Calculated properties

When Cs2RbK2ReO6 in C2/m is calculated with r2SCAN, the E_above_hull is 8 meV per atom, the E_coh is 4.16 eV per atom, the crystal density is 5.22 g/cm^3 and the formation energy with SOC is -1.788 eV per atom. We ran r2SCAN on CsPtIO6 in P312 and found that its mean Cs Bader volume is 37.0 Å³, its mean Pt Bader volume is 12.9 Å³, its mean I Bader volume is 9.1 Å³ and its mean O Bader volume is 15.1 Å³. We ran r2SCAN on HfZrCTe in P63mc and found that its heat of formation is -1.00 eV per atom. We ran r2SCAN+U on orthorhombic Al₅Mn₂NaO₁₂ in No. 55 and found that its distance between the nearest aluminum and oxygen atoms is 1.72 angstrom, its distance between the nearest manganese and oxygen atoms is 1.80 angstrom and its distance between the nearest sodium and oxygen atoms is 2.40 angstrom. When orthorhombic MnTl₂Te₂ in No. 72 is calculated with r2SCAN, the average spin moment ms per Mn site including the moments it induces is 4.84 μB. We ran r2SCAN on tetragonal SnGaZn₂ in No. 122 and found that its CIE L* is 88, its CIELAB a* (+ red, − green) is -1, its b* is 1 and its C* is 2. We ran r2SCAN on NbNi4Zn5 in P4/mmm and found that its ⟨q_Bader⟩(Nb) is 0.60 e, its ⟨q_Bader⟩(Ni) is -0.25 e and its ⟨q_Bader⟩(Zn) is 0.08 e. When Rb3Tm2BiS6 in C2/m is calculated with r2SCAN+rVV10, the Rb 4p electron count per atom (filled states) is 6.0, the mean energy of the filled rubidium 4p states measured from the valence band edge is -10.37 eV, the Tm 5d electron count per atom (filled states) is 1.8, the Bi 6s electron count per atom (filled states) is 2.0, the mean energy of the filled bismuth 6s states measured from the valence band edge is -9.34 eV and the Bi 6p electron count per atom (filled states) is 2.1. When orthorhombic Ga₅Ca₂Ge in No. 63 is calculated with r2SCAN, the distance between the nearest gallium and germanium atoms is 2.47 angstrom, the NN Ga–Ga separation is 2.51 angstrom, the distance between the nearest calcium and gallium atoms is 3.07 angstrom and the distance between the nearest calcium and germanium atoms is 3.15 angstrom. We ran r2SCAN on Nb4GaSiC2 in P-6m2 and found that its avg. Im ε_inter for λ from 800 to 2500 nm is 37. We ran r2SCAN on monoclinic SnIn₄ in No. 12 and found that its theoretical energy band gap is 0.00 eV. When orthorhombic TiZnFr₂S₄ in No. 70 is calculated with r2SCAN+rVV10, the E_above_hull is 0.0 meV per atom, the crystal density is 4.52 g/cm^3 and the formation energy with SOC is -1.460 eV per atom. When orthorhombic AgRu₂Sc₈ in No. 44 is calculated with r2SCAN, the avg. Im ε_inter for λ from 800 to 2500 nm is 26. When orthorhombic Al₂ZnLa in No. 62 is calculated with r2SCAN, the Al 3p electron count per atom (filled states) is 2.5 and the centroid of the occupied Al 3p PDOS (EF = 0) is -2.37 eV. We ran HSE06 on RbAg2U2S6 in P-1 and found that its theoretical smallest direct band-gap energy Eg,dir is 0.49 eV. When tetragonal Mo₅GeB₂ in No. 140 is calculated with r2SCAN, the ⟨q_Bader⟩(Mo) is 0.55 e, the ⟨q_Bader⟩(Ge) is -0.85 e and the ⟨q_Bader⟩(B) is -0.95 e.